When the reaction Si3H8* → SiH3SiH2* + SiH3* on Si-terminated tetragonal MoSi2(112) precovered with 14.5 F per nm² (1.24 nm² cell) is calculated with rev-vdW-DF2 (remark: this method missed its lab check on clean surfaces' barriers; the layer has a lower arrangement that the search missed; the surface itself rearranges; counts from the reactant's rearranged layer; may include a further rebuilding of the surface; no saddle, and the path may rise further), the barrier along the proposed path, relative to the gas-phase reactant is 1.96 eV. When the reaction SiH4* → SiH3* + H* on Rh(211) precovered with 5.6 Cl per nm² (1.07 nm² cell) is calculated with r²SCAN+rVV10//rev-vdW-DF2 (remark: the same calculation in rev-vdW-DF2 missed its lab check on clean surfaces' barriers; any barrier to entering the layer is left out; no saddle, as the path falls straight to the products; the slab's lower magnetic state isn't used; the top lies below the separated reactants or products), the barrier along the proposed path, relative to the gas-phase reactant is -0.38 eV.